Calculated properties

crystal	space group	functional	ρ_calc [g/cm^3]	energy above the convex hull of competing phases [meV atom⁻¹]	cohesion energy [eV per atom]	experimental value
monoclinic GaTe	C2/m	r2SCAN+rVV10	5.38	-87	3.18	density = 5.44 g/cm³ (monoclinic)